Simulation summary

With r²SCAN+U, we obtain for Zn2FeAl3O8 (space group No. 166) (absolute temperature 300 K) a phonon thermal conductivity of 25 W/(m·K), a lattice contribution to thermal conductivity in the isotopically pure limit of 25 W/(m·K), a lattice thermal conductivity at a grain size of 100 nm of 12 W/(m·K), a lattice heat diffusivity of 8.3 mm²/s, a C_V of 2.99 MJ/(m³ K) and a heat-capacity-weighted anharmonic linewidth (% of frequency) of 1.0.
With r²SCAN+rVV10, we obtain for CdGa4Sb4Se (space group No. 160) (absolute temperature 300 K) a lattice thermal conductivity along the a axis of 13 W/(m·K), a lattice thermal conductivity along the b axis of 13 W/(m·K) and a phonon thermal conductivity parallel to c of 7.5 W/(m·K).
With r²SCAN, we obtain for Na3GaB4O9 (space group No. 11) (absolute temperature 600 K) a phonon thermal conductivity of 1.8 W/(m·K), a lattice contribution to thermal conductivity in the isotopically pure limit of 1.8 W/(m·K), a lattice thermal conductivity at a grain size of 100 nm of 1.6 W/(m·K), a lattice heat diffusivity of 0.54 mm²/s, a C_V of 3.25 MJ/(m³ K) and a heat-capacity-weighted anharmonic linewidth (% of frequency) of 5.3.
With r²SCAN, we obtain for Li2Ti6O13 (lithium hexatitanate) (space group No. 12) (absolute temperature 300 K) a phonon thermal conductivity of 5.0 W/(m·K), a lattice contribution to thermal conductivity in the isotopically pure limit of 5.0 W/(m·K), a lattice thermal conductivity at a grain size of 100 nm of 3.8 W/(m·K), a lattice heat diffusivity of 2.0 mm²/s, a C_V of 2.46 MJ/(m³ K) and a heat-capacity-weighted anharmonic linewidth (% of frequency) of 3.5.
Calculations on Th3As4 (space group No. 220) (absolute temperature 600 K) with r²SCAN+rVV10 yield a phonon thermal conductivity of 1.9 W/(m·K), a lattice contribution to thermal conductivity in the isotopically pure limit of 1.9 W/(m·K), a lattice thermal conductivity at a grain size of 100 nm of 1.5 W/(m·K), a lattice heat diffusivity of 1.1 mm²/s, a C_V of 1.65 MJ/(m³ K) and a heat-capacity-weighted anharmonic linewidth (% of frequency) of 1.4.
Calculations on ZnBeTe2 (space group Cm) (at 300 K) with r²SCAN+rVV10 yield a phonon thermal conductivity of 16 W/(m·K), a lattice contribution to thermal conductivity in the isotopically pure limit of 17 W/(m·K), a lattice thermal conductivity at a grain size of 100 nm of 6.6 W/(m·K), a lattice heat diffusivity of 11 mm²/s, a C_V of 1.49 MJ/(m³ K) and a heat-capacity-weighted anharmonic linewidth (% of frequency) of 0.57.
With r²SCAN+U, we obtain for MnTiO4 (space group P21/c) (at 300 K) a lattice thermal conductivity along the a axis of 13 W/(m·K), a lattice thermal conductivity along the b axis of 12 W/(m·K) and a phonon thermal conductivity parallel to c of 15 W/(m·K).
Calculations on Ca2Ga2O5 (space group No. 46) (absolute temperature 300 K) with r²SCAN yield a phonon thermal conductivity of 3.8 W/(m·K), a lattice contribution to thermal conductivity in the isotopically pure limit of 3.8 W/(m·K), a lattice thermal conductivity at a grain size of 100 nm of 2.8 W/(m·K), a lattice heat diffusivity of 1.4 mm²/s, a C_V of 2.71 MJ/(m³ K) and a heat-capacity-weighted anharmonic linewidth (% of frequency) of 3.7.
Calculations on NiScF5 (space group No. 15) (absolute temperature 300 K) with r²SCAN+U yield a phonon thermal conductivity of 3.8 W/(m·K), a lattice contribution to thermal conductivity in the isotopically pure limit of 3.8 W/(m·K), a lattice thermal conductivity at a grain size of 100 nm of 3.4 W/(m·K), a lattice heat diffusivity of 1.4 mm²/s, a C_V of 2.71 MJ/(m³ K) and a heat-capacity-weighted anharmonic linewidth (% of frequency) of 4.6.
With r²SCAN, we obtain for Sc5Ge3 (space group P63/mcm) (at 600 K) (remark: metallic, and in good metals electrons carry most of the heat; by r2SCAN, their part is 8.5 W/(m K) at 300 K; the lattice part leaves out scattering by electrons, so may be too high) a lattice thermal conductivity along the a axis of 3.5 W/(m·K), a lattice thermal conductivity along the b axis of 3.5 W/(m·K) and a phonon thermal conductivity parallel to c of 3.3 W/(m·K).
With r²SCAN+rVV10, we obtain for Cs2Mn3Se4 (space group Ibam) (at 300 K) a phonon thermal conductivity of 1.5 W/(m·K), a lattice contribution to thermal conductivity in the isotopically pure limit of 1.5 W/(m·K), a lattice thermal conductivity at a grain size of 100 nm of 1.2 W/(m·K), a lattice heat diffusivity of 1.1 mm²/s, a C_V of 1.38 MJ/(m³ K) and a heat-capacity-weighted anharmonic linewidth (% of frequency) of 1.4.
Calculations on FeSb2Se4 (space group C2/m) (at 300 K) with r²SCAN+rVV10 yield a lattice thermal conductivity along the b axis of 2.1 W/(m·K).
With r²SCAN+rVV10, we obtain for Nb2S9 (space group P-1) (at 300 K) a phonon thermal conductivity of 2.6 W/(m·K), a lattice contribution to thermal conductivity in the isotopically pure limit of 2.6 W/(m·K), a lattice thermal conductivity at a grain size of 100 nm of 1.9 W/(m·K), a lattice heat diffusivity of 1.6 mm²/s, a C_V of 1.59 MJ/(m³ K) and a heat-capacity-weighted anharmonic linewidth (% of frequency) of 1.5.
With r²SCAN, we obtain for PbGaO(BO3) (space group No. 62) (absolute temperature 600 K) a phonon thermal conductivity of 1.8 W/(m·K), a lattice contribution to thermal conductivity in the isotopically pure limit of 1.8 W/(m·K), a lattice thermal conductivity at a grain size of 100 nm of 1.6 W/(m·K), a lattice heat diffusivity of 0.61 mm²/s, a C_V of 2.95 MJ/(m³ K) and a heat-capacity-weighted anharmonic linewidth (% of frequency) of 5.3.
With r²SCAN+U, we obtain for CoMn2SiO4 (space group Cm) (at 600 K) a phonon thermal conductivity of 1.8 W/(m·K), a lattice contribution to thermal conductivity in the isotopically pure limit of 1.8 W/(m·K), a lattice thermal conductivity at a grain size of 100 nm of 1.6 W/(m·K), a lattice heat diffusivity of 0.58 mm²/s, a C_V of 3.12 MJ/(m³ K) and a heat-capacity-weighted anharmonic linewidth (% of frequency) of 7.7.
With r²SCAN+rVV10, we obtain for BaSrCa2Sb2O (space group No. 107) (absolute temperature 600 K) a phonon thermal conductivity of 1.9 W/(m·K), a lattice contribution to thermal conductivity in the isotopically pure limit of 1.9 W/(m·K), a lattice thermal conductivity at a grain size of 100 nm of 1.5 W/(m·K), a lattice heat diffusivity of 1.3 mm²/s, a C_V of 1.42 MJ/(m³ K) and a heat-capacity-weighted anharmonic linewidth (% of frequency) of 5.6.
Calculations on beta-lithium vanadyl phosphate (absolute temperature 300 K) with r²SCAN+U yield a phonon thermal conductivity of 3.7 W/(m·K), a lattice contribution to thermal conductivity in the isotopically pure limit of 3.7 W/(m·K), a lattice thermal conductivity at a grain size of 100 nm of 3.1 W/(m·K), a lattice heat diffusivity of 1.4 mm²/s, a C_V of 2.63 MJ/(m³ K) and a heat-capacity-weighted anharmonic linewidth (% of frequency) of 3.3.
With r²SCAN, we obtain for La2O2S (lanthanum oxysulfide) (space group No. 194) (absolute temperature 600 K) a phonon thermal conductivity of 4.8 W/(m·K), a lattice contribution to thermal conductivity in the isotopically pure limit of 4.8 W/(m·K), a lattice thermal conductivity at a grain size of 100 nm of 3.4 W/(m·K), a lattice heat diffusivity of 2.4 mm²/s, a C_V of 2.00 MJ/(m³ K) and a heat-capacity-weighted anharmonic linewidth (% of frequency) of 3.8.
Calculations on BiInTa2O8 (space group No. 2) (absolute temperature 600 K) with r²SCAN yield a phonon thermal conductivity of 1.6 W/(m·K), a lattice contribution to thermal conductivity in the isotopically pure limit of 1.6 W/(m·K), a lattice thermal conductivity at a grain size of 100 nm of 1.5 W/(m·K), a lattice heat diffusivity of 0.52 mm²/s, a C_V of 3.02 MJ/(m³ K) and a heat-capacity-weighted anharmonic linewidth (% of frequency) of 7.8.
With r²SCAN+rVV10, we obtain for Bi4MgTe7 (space group No. 164) (absolute temperature 300 K) a lattice thermal conductivity along the a axis of 1.8 W/(m·K), a lattice thermal conductivity along the b axis of 1.8 W/(m·K) and a phonon thermal conductivity parallel to c of 0.49 W/(m·K).
Calculations on Fe2VAl (space group No. 225) (absolute temperature 600 K) with r²SCAN yield a phonon thermal conductivity of 42 W/(m·K), a lattice contribution to thermal conductivity in the isotopically pure limit of 44 W/(m·K), a lattice thermal conductivity at a grain size of 100 nm of 29 W/(m·K), a lattice heat diffusivity of 12 mm²/s, a C_V of 3.51 MJ/(m³ K) and a heat-capacity-weighted anharmonic linewidth (% of frequency) of 0.38.
With r²SCAN+U, we obtain for MnTi(PO4)2 (space group No. 11) (absolute temperature 300 K) a lattice thermal conductivity along the a axis of 6.0 W/(m·K), a lattice thermal conductivity along the b axis of 5.5 W/(m·K) and a phonon thermal conductivity parallel to c of 5.3 W/(m·K).
Calculations on YAsTe (space group No. 62) (absolute temperature 300 K) with r²SCAN+rVV10 yield a phonon thermal conductivity of 5.6 W/(m·K), a lattice contribution to thermal conductivity in the isotopically pure limit of 5.7 W/(m·K), a lattice thermal conductivity at a grain size of 100 nm of 3.9 W/(m·K), a lattice heat diffusivity of 3.5 mm²/s, a C_V of 1.59 MJ/(m³ K) and a heat-capacity-weighted anharmonic linewidth (% of frequency) of 0.74.
Calculations on K4IrO4 (space group C2/m) (at 300 K) with r²SCAN yield a phonon thermal conductivity of 1.6 W/(m·K), a lattice contribution to thermal conductivity in the isotopically pure limit of 1.6 W/(m·K), a lattice thermal conductivity at a grain size of 100 nm of 1.4 W/(m·K), a lattice heat diffusivity of 0.84 mm²/s, a C_V of 1.90 MJ/(m³ K) and a heat-capacity-weighted anharmonic linewidth (% of frequency) of 5.2.